First-principles data

[revPBE] BeCd3S2Se2 [P3m1]: conduction-band effective mass = 0.14 mₑ
[PBE] Ga7AlAs8 [Cm]: conduction-band effective mass = 0.02 mₑ
[optB88-vdW] cesium strontium chloride (CsSrCl3) [Cm], under uniaxial strain of +0.75% in the [100] direction (remark: doubtful): conduction-band effective mass = 0.41 mₑ
[r2SCAN+D3(BJ)] Al2SeS [P3m1]: conduction-band effective mass = 0.53 mₑ
[PBE+D3(BJ)] W2Mo2S3Se5 [P3m1], -1% isotropic strain within the (0001) plane: conduction-band effective mass = 0.54 mₑ
[PBE+D3(BJ)] Hf3ZrS4Se4 [P3m1], (0001) biaxial strain, ε∥ = +2.4%, ε⊥ = 0: conduction-band effective mass = 0.63 mₑ
[r2SCAN+rVV10] TaSbO5 [I4mm]: conduction-band effective mass = 0.95 mₑ
[PW91] ZrHfO4 [P-4m2]: conduction-band effective mass = 0.87 mₑ
[PBE+D3] norsethite BaMgC2O6 [R-3m]: conduction-band effective mass = 0.98 mₑ
[r2SCAN] CuGaSiO4 [Cc], +1% biaxial strain in the (001) plane, other dimensions held: conduction-band effective mass = 1.08 mₑ
[PBEsol] ScBN2 [P3m1], with the lattice vectors of InBN2 (remark: doubtful): conduction-band effective mass = 1.17 mₑ
[PBE+D3(BJ)] antimony sulfoiodide (SbSI) [Pnma], +2% isotropic strain within the (001) plane: conduction-band effective mass = 0.32 mₑ
[PBEsol] PbSiF6 [R-3], +1% biaxial strain in the (10-10) plane, other dimensions held: conduction-band effective mass = 0.86 mₑ
[PBEsol] beta-yttrium disilicate, uniaxial [001] strain of +3%, laterally clamped: conduction-band effective mass = 0.49 mₑ
[revPBE] scandium aluminate (ScAlO3) [R32], at 2 gigapascals (remark: doubtful): conduction-band effective mass = 1.92 mₑ
[PBEsol] SnSi4Ge5 [I-4], under uniaxial strain of +1% in the [100] direction: conduction-band effective mass = 0.26 mₑ